compound  space group  theory  average distance from S to its 20 nearest neighbors [Å]
Ca4TeSF4  Cmmm  DFT-r2SCAN  3.516